Calculated properties

According to LAK on r²SCAN geometries, an O atom (bonded to 1 In and 2 Ga; 2.97 Å from the defect) at an O vacancy (charge +2; the missing O was bonded to 2 In and 1 Ga; nearest metals In at 1.9 Å, In at 2.5 Å, Ga at 2.7 Å, Ga at 3.4 Å and In at 3.8 Å) in low-density amorphous InGaZnO4 (4.75 g/cm³) (remark: such values missed their lab check; a learned potential made the glass) has a nuclear quadrupole coupling constant C_Q of ¹⁷O of 4.30 MHz.